DFT results

an O vacancy near the interface of SiO2 on 4H-SiC, polar (0001)/(000-1) faces (0.7 Å into the amorphous SiO2 from interface 2, the C face, (000-1), of 4H-SiC against SiO2, at a site bonded to 1 C + 1 Si) was studied in HSE06 hybrid DFT (remark: one site in one model), where its total spin magnetic moment (q = -1) equals 1 Bohr magnetons, its shortest C-Si internuclear distance across the vacancy with the defect in charge state -1 equals 2.76 Å and its highest Hirshfeld atomic spin density, on Si, q = -1 equals 0.45 Bohr magnetons.